We ran harmonic transition-state theory on optB88-vdW//rev-vdW-DF2 on the reaction ScCl3* → ScCl2* + Cl* on Al/Sc-terminated Al3Sc(111) precovered with 3.4 CH3CH(CH2)CH3 per nm² (1.16 nm² cell) (remark: the same calculation in rev-vdW-DF2 missed its lab check on clean surfaces' barriers; the saddle has no imaginary mode on a rigid slab; the layer rearranges into a higher form than its reference, and a lower one may exist; may be too fast, as any rise to the separated fragments isn't counted) and found that its log10 of the reactive sticking coefficient at 300 °C, neglecting site blocking by the layer is 0.0.
When an O atom (bonded to 2 In and 1 Ga; 2.89 Å from the defect) at interstitial H (charge +1; as a hydroxyl; nearest metals Ga at 2.4 Å, In at 2.6 Å, In at 2.7 Å, In at 2.9 Å and In at 3.1 Å) in amorphous In-Ga oxide (In:Ga = 3:1) is calculated with r2SCAN (remark: not checked against measurements; a learned potential made the glass; without the cell's charged background, about 0.2 eV higher per unit of positive charge; with the core hole its sign may differ), the initial-state ΔBE(O 1s) vs. the O mean in the defect-free film is 0.13 eV and the initial-state chemical shift of the O 1s XPS binding energy from the same atom's defect-free value is 0.01 eV.
We ran ωB97X-D3(BJ) on the gas-phase CrO2Cl2 + SiH3 abstraction product complex before separation into CrO2Cl and SiH3Cl (doublet state) and found that its S_rel (298 K, 1 bar, separated reactants as zero) is -132.6 J/(mol K), its net charge of the first reactant fragment from Hirshfeld population analysis is -0.24 e and its net unpaired spin population on the atoms from the first reactant is 0.99.
When the etch step (*N)2(*NH)Si(NH2) + HF(g) → (*N)(*NH)SiF(NH2) + *NH (HF breaking the Si-N back bond (to *N), with a neighbouring group of the surface as the proton's relay) on Si3N4(0001) (β phase) covered by NH2 at 6.0 per nm² and NH at 6.0 per nm² (surface area of 1.50 nm² per cell) is calculated with RPBE//r²SCAN+rVV10 (remark: not checked against measurements), the reaction energy relative to the separated reactants is 0.09 eV and the reaction energy from the separated reactants to the product, at the best site found is 0.04 eV.
When a Ga atom (bonded to 4 O; to 5 O without the defect; 3.93 Å from the defect) at an O vacancy holding one H (charge -1; as H on metal; the missing O was bonded to 3 Ga; nearest metals Ga at 2.0 Å, Ga at 2.0 Å, Ga at 2.6 Å, In at 3.2 Å and Ga at 3.3 Å) in amorphous In-Ga oxide (In:Ga = 1:2) is calculated with HSE06 on r²SCAN geometries (remark: such values missed their lab check; a learned potential made the glass; metals trap two of the electrons, and in HSE06 such forms are almost never as stable as charge +1), the NQCC C_Q for Ga-71 is -19.3 MHz.
We ran PBEsol on rescaled r²SCAN geometries on migration of the F interstitial in Mo2C (space group Pbcn, #60) (remark: not checked against measurements) and found that its E_m (3D diffusion, without ZPE) is 1.93 eV and its 3D diffusion barrier with r2SCAN zero-point correction is 1.95 eV.
We ran r²SCAN+rVV10 on γ-InSe in space group R3m with Cd on 3.12% of its In sites, N(Cd) = 5.3×10²⁰ cm⁻³ (bulk layered crystal, periodic array of neutral dopants, site beside 3 Se and 1 In (in its layer's lower half, along z), at the undoped r2SCAN+rVV10 lattice, a competing form, moved to the site beside 3 Se and 1 In (in its layer's upper half, along z), site symmetry 3m) (remark: not checked against measurements) and found that its energy above the most stable configuration (3m site symmetry) is 0.00 eV, its average Cd nearest-neighbor distance is 2.687 Å, its d_min(Cd–NN) is 2.665 Å, its length of the longest bond between cadmium and its nearest neighbours is 2.752 Å and its off-site displacement of the cadmium atom is 0.08 Å.
When the aqueous cleavage of the Ge-Ge bond of GeH(OH)2-GeH3 (a cluster model of germanium) by F⁻ with NH4⁺ (associative alternative to the most favorable pathway found, 1 M etchant as a preformed complex, 3 added explicit waters) is calculated with ωB97M-V/SMD//B3LYP-D4 (remark: this method missed its lab check; ωB97M-V's barriers for Ge and SiGe are far above those from measured etch rates), the ΔG‡(25 °C, largest rise from reactants or any earlier minimum) is 125.0 kJ/mol.
We ran r2SCAN on P on Te's site next to a vacancy of Cd in zinc-blende CdTe (space group F-43m) (charge -2, C3v symmetry, local vibrational mode: the 2nd highest of 2) (remark: may lie within the host's longitudinal optical band) and found that its KE(defect P)/KE(mode) is 0.31, its largest single-atom fractional contribution to the mode kinetic energy among the 3 Cd neighbors 2.52 Å away from the P of the defect is 0.15, its mode KE fraction on one Cd at 2.52 Å from defect P (2nd highest of 3 values) is 0.15, its fraction of the mode's kinetic energy on a Cd atom 2.52 Å from the defect's P atom (3rd largest fraction among 3 such atoms) is 0.15 and its angular deviation from ⟨111⟩ of the motion of the phosphorus atom in the defect is 0 °.
We ran HISS on interstitial O near the interfaces of the Hf0.5Zr0.5O2/SiO2/Si(001) structure (0.1 Å into the Si from interface 4, the lower (001) face of Si against SiO2, bonded to 2 Si at charge 0, bonded to 2 Si at charge -2, Fermi level at the VBM of Si, against O2 molecules) (remark: one site in one model; the defect moves or rebonds away from this site; not converged with the cell's size; not checked against measurements) and found that its formation energy of the defect with charge q = -1 is -2.06 eV.
When an Ir atom inserted into amorphous W50Si20N30 (inserted into the largest voids, then relaxed, average over sites) is calculated with r2SCAN (remark: not checked against measurements; a learned potential made the glass), the E_sol vs. bulk Ir is 0.43 eV.
When a Ba dopant on a Hf site adjacent to a Nb dopant on a Hf site in m-HfO2 (charge -2, spin 1/2, about C1 symmetry, nucleus: Hf with 7 O at 2.05 to 2.23 Å, 3.37 Å from the atom with the most spin) is calculated with HSE06 (remark: hardly checked against measurements for such a metal; the isotropic part lacks core polarization), the isotropic hyperfine coupling constant of ¹⁷⁷Hf is 15.8 MHz and the dipolar ¹⁷⁷Hf hyperfine coupling constant T (A∥ = a_iso + 2T) is 0.35 MHz.
We ran r2SCAN on cleavage on the (111) plane of GaP (space group F-43m, #216) (interlayer spacing 2.36 Å at the cut, Ga termination on one face and P on the other) (remark: on a k-mesh that may miss the band edges) and found that its calculated band-gap energy at an unrelaxed cleavage opening of 0.15 Å is 1.86 eV, its calculated band-gap energy at an unrelaxed cleavage opening of 0.3 Å is 1.68 eV, its calculated band-gap energy at an unrelaxed cleavage opening of 0.45 Å is 1.43 eV, its calculated band-gap energy at an unrelaxed cleavage opening of 0.6 Å is 1.15 eV, its calculated band-gap energy at an unrelaxed cleavage opening of 0.8 Å is 0.80 eV and its calculated band-gap energy at an unrelaxed cleavage opening of 1.05 Å is 0.41 eV.
We ran ωB97M-V/SMD//B3LYP-D4 on the aqueous oxidation of the Ge-Sn bond of GeH2(OH)-SnH3 (a cluster model of GeSn) by H2O2 (3 further explicit waters, etchant at 1 mol/L, multistep oxidation) (remark: this method missed its lab check; the change with temperature is unreliable) and found that its ΔG‡(80 °C, largest rise from reactants or any earlier minimum) is 136.8 kJ/mol and its decadic logarithm of the Eyring–Polanyi rate per bond in s⁻¹ at 80 °C with etchant at 1 mol dm⁻³ is -7.4.
We ran RPBE//rev-vdW-DF2 on the splitting of adsorbed SiH4 into adsorbed SiH3 and one hydrogen adatom on Si-terminated Mo3Si(110) with silicon predeposited at an areal density of 8.9 atoms/nm² (in-plane cell area 1.35 nm²) and found that its reverse reaction barrier with respect to separately adsorbed products is 1.40 eV and its energy of the activated complex relative to the reactant in the gas phase is 0.64 eV.
We ran HSE06 on B on Mg's site in MgO (space group Fm-3m) (net spin 0 μB at charge +1 and 1 μB at charge 0) (remark: such energies were too low in their lab check) and found that its E_opt (vertical), electron photoionization to the conduction band from charge 0 is 2.84 eV and its vertical PL energy, valence band hole captured by the defect at q = 0 is 3.70 eV.
When an N atom (in C7H13N2Zr; bonded to 2 C and Zr) of the adsorbed product of the step O-Zr(C5H5)(NMe2)2* + NH3 → O-Zr(C5H5)(NH2)(NMe2)* + HNMe2 (earlier: ZrCp(NMe2)3 binds at O-H and loses NMe2 as HNMe2) on α-cristobalite SiO2(101) with 4.9 single silanols per nm² (coverage 0.61 per nm²) is calculated with r²SCAN ΔSCF on r²SCAN+rVV10 geometries (remark: not checked against measurements; the product may have lower forms), the N 1s core-level binding-energy shift relative to N bonded to 2 C and Zr in gaseous ZrCp(NMe2)3, averaged over 3 such atoms is 0.68 eV, the initial-state part of the N 1s shift (relative to N bonded to 2 C and Zr in gaseous ZrCp(NMe2)3, a mean over 3 such atoms) is 1.19 eV and the final-state (screening) part of the N 1s shift (relative to N bonded to 2 C and Zr in gaseous ZrCp(NMe2)3, a mean over 3 such atoms) is -0.51 eV.
When dissociation of adsorbed CoH(PF3)4 into Co(PF3)4* and H* on Si-terminated CoSi2(111) bearing 4.0 CH3 per nm² (in-plane cell area 1.49 nm²) is calculated with optB88-vdW//rev-vdW-DF2 (remark: the same calculation in rev-vdW-DF2 missed its lab check on clean surfaces' barriers; the saddle has no imaginary mode on a rigid slab), the reaction barrier measured from the adsorbed reactant is 0.28 eV, the energy of the activated complex relative to the reactant in the gas phase is -0.55 eV and the ΔE_TS relative to the clean surface (gas-phase reference for both) is -0.69 eV.
When a lone Ag adatom on 3% biaxially compressed Cu(110) is calculated with transition-state theory on RPBE with r²SCAN+rVV10's prefactor (remark: not checked against measurements; the prefactor is assumed, and may be tenfold off), the surface exchange rate per path for the adatom at 25 °C is 1.9e+07 s⁻¹, the surface exchange rate per path for the adatom at 100 °C is 1.9e+08 s⁻¹, the surface exchange rate per path for the adatom at 250 °C is 2.6e+09 s⁻¹ and the surface exchange rate per path for the adatom at 400 °C is 1.1e+10 s⁻¹.
We ran RPBE on boundary diffusion of Hf in hcp Ru along the (10-12)[1-210] symmetric tilt boundary (remark: the same calculation in r2SCAN missed its lab check) and found that its segregation energy from the energetically most favorable site in bulk ruthenium (negative if exothermic) is -0.84 eV.
We ran HSE06+D3(BJ)//r²SCAN+rVV10 on a 2-atom rhenium cluster supported on monolayer PtSe2 in the 1T phase (best structure from the search, no reaction with the substrate) (remark: the same calculation in r2SCAN+rVV10 missed its lab check; rests on an intact structure that is metastable against reacting with the surface) and found that its energy gain per atom on clustering of isolated adatoms (positive if clustering is favourable) is 1.09 eV, its binding energy of one atom to the rest of the adsorbed cluster, relative to an isolated adatom (positive if bound) is 2.19 eV and its per-atom atomisation energy of the adsorbed cluster into gas-phase atoms, leaving the clean slab is 2.89 eV.
We ran r²SCAN+rVV10 on the band of the symmetric Si-C stretch of CH3 bonded to Si (one mode per cell) at the reacting site after the step SiMe3(NMe2) → SiMe3* + NMe2* on Mo(110) covered by half a monolayer of O in 3-fold hollow sites with (2×1) periodicity (in-plane cell area of 1.1 nm²) (remark: the product may have lower forms) and found that its mean bond length ⟨r⟩ of the stretching bonds is 1.861 Å and its longitudinal Cartesian force constant between the bonded atoms is 15.0 eV/Å².
When one triplet O2 molecule in amorphous-phase CaMgSi2O6 (at rest in the lowest-energy site of one cell, centered 2.75 Å from the nearest atom of the pristine glass, shortest contact O–Mg 2.72 Å) is calculated with r²SCAN+rVV10 (remark: a learned potential made the glass; the search can miss sites where the gas takes an electron or reacts), the highest harmonic vibrational wavenumber of the guest in the rigid glass is 1630 cm-1, the 2nd highest harmonic frequency of the guest (host atoms fixed) is 140 cm-1, the 3rd highest harmonic eigenfrequency of the guest with the glass immobilised is 120 cm-1, the 4th highest guest harmonic frequency in the frozen-host approximation is 90 cm-1, the 5th highest guest harmonic frequency in the frozen-host approximation is 70 cm-1 and the 6th highest guest harmonic frequency in the frozen-host approximation is 60 cm-1.
When an Pt atom inserted into amorphous Ti47N33O20 (inserted into the largest voids, then relaxed, average over sites) is calculated with r2SCAN (remark: this method missed its lab check; a learned potential made the glass; the glass settled further at some sites; a lower path may be missing; single hops understate the barrier to diffusion), the lowest single-hop migration barrier is 2.09 eV and the E_sol at the saddle point of the easiest hop, referenced to bulk Pt is 2.55 eV.
We ran HSE06 on a Ca dopant on a Ga site in wurtzite GaN (space group P63mc, #186) (charge 0, spin 1/2, about Cs symmetry, nucleus: N with 3 Ga at 1.96 to 1.98 Å and 1 Ca at 2.26 Å, with the most spin) and found that its isotropic ¹⁴N hfcc is 28.0 MHz, its nitrogen-14 anisotropic hyperfine parameter (A∥ − a)/2 is 36.0 MHz, its ¹⁴N quadrupole coupling constant e²qQ/h is 3.99 MHz, its EFG asymmetry parameter η is 0.02, its ∫(ρ↑ − ρ↓) dV over the atom's Voronoi cell is 0.766 electrons and its N_s↑ − N_s↓ in the atom's PAW sphere is 0.020 electrons.
When an NbOI2-type monolayer of NbOI2 (at +4% strain along the metal-oxygen chain axis with the other axis held, in a form with the cell's two metals shifted opposite ways, on the polar form's lattice) is calculated with r2SCAN (remark: not checked against measurements), the relative energy (polar phase set to zero) is 21.21 meV per 8-atom cell.
When N at a vacancy of Pt near Pt on Al's site in Pt2Al3 (space group P-3m1, #164) (replacing one 1a Al atom) is calculated with r2SCAN (remark: not checked against measurements), the formation energy relative to that of interstitial N next to a vacancy of Al, vacancy on the 1an Al site is -0.26 eV.
When a missing O atom in zircon-type ZrSiO4 (M_tot = 0 μ_B at q = 0, M_tot = 1 μ_B at q = -1) is calculated with HISS (remark: such values missed their lab check), the reorganisation energy λ for q = 0, starting at the q = -1 equilibrium geometry is 0.91 eV, the Huang–Rhys factor on the q = 0 potential energy surface, starting from the q = -1 structure is 17, the effective phonon frequency ħΩ for charge state 0 in the 0/-1 configuration coordinate diagram is 46 meV, the reorganisation energy λ for q = -1, starting at the q = 0 equilibrium geometry is 0.89 eV, the Huang–Rhys factor on the q = -1 potential energy surface, starting from the q = 0 structure is 17 and the effective phonon frequency ħΩ for charge state -1 in the 0/-1 configuration coordinate diagram is 44 meV.
We ran r²SCAN + T-matrix and Boltzmann transport on Si on Al's site in AlSb (space group F-43m) (charge -1, Si relaxed off the site, like an interstitial beside a vacancy, no free-carrier scattering) (remark: this method missed its lab check on dopants that give free carriers; the defect's scattering is probably a little low) and found that its defect density required to reduce the lattice thermal conductivity by 10% at 300 K is 1.3e+18 per cm³ and its defect density required to reduce the lattice thermal conductivity by 50% at 300 K is 1.9e+19 per cm³.
When a regular C-O bond near the SiO2/4H-SiC(1-100) interface (0.4 Å into the amorphous SiO2 from interface 1, total charge 0, reaction: C-O + H2 → C-H + H-O) is calculated with r²SCAN + harmonic transition-state theory (remark: one path at one site in one model; may include a change elsewhere in the stack; only H's modes are counted, with one too many at the saddle; no tunnelling; not checked against measurements), the k_f,H/k_f,D at 125 °C is 0.9, the k_f,H/k_f,D at 400 °C is 1.1, the kinetic isotope effect on the reverse rate constant, k_H/k_D, at 125 °C is 2.8 and the kinetic isotope effect on the reverse rate constant, k_H/k_D, at 400 °C is 1.7.
When the O atom (of those within 4 Å) whose 1s level changes most at an O vacancy (charge +2) in amorphous In2O3 is calculated with r²SCAN with a full core hole (remark: such values missed their lab check; a learned potential made the glass; some sites aren't minima in HSE06; some sites include a lasting rearrangement of the glass), the mean O K-edge absorption onset over 29 sites (cross-section threshold 0.25 Mb, 1 eV broadening, calibrated to the measured ZnO peak) is 531.21 eV, the lowest O K-edge XAS onset energy among 29 sites (at a cross section of 0.25 Mb, broadened by 1 eV, aligned to the experimental ZnO peak) is 530.61 eV, the maximum O K-edge absorption onset over 29 sites (cross-section threshold 0.25 Mb, 1 eV broadening, calibrated to the measured ZnO peak) is 532.05 eV, the 1σ width of the distribution of O K-edge absorption onset energies over 29 sites is 0.36 eV, the ⟨E_onset⟩ of the O K edge (mean of 17 sites coordinated to 3 In, σ_abs = 0.25 Mb, broadening 1 eV, aligned to exp. ZnO peak) is 531.13 eV and the ⟨E_onset⟩ of the O K edge (mean of 11 sites coordinated to 4 In, σ_abs = 0.25 Mb, broadening 1 eV, aligned to exp. ZnO peak) is 531.30 eV.
When Al(C2H5)2(dmap) adsorbed on Al-terminated NiAl(100) (dmap: 1-dimethylamino-2-propoxide) is calculated with detailed balance with unit sticking on optB88-vdW//rev-vdW-DF2 (remark: the same calculation in rev-vdW-DF2 missed its lab check on binding energies), the log10 of the thermal desorption rate constant k_des in s⁻¹ at 200 °C is -5.7, the log10 of the thermal desorption rate constant k_des in s⁻¹ at 300 °C is -1.3 and the log10 of the thermal desorption rate constant k_des in s⁻¹ at 400 °C is 1.7.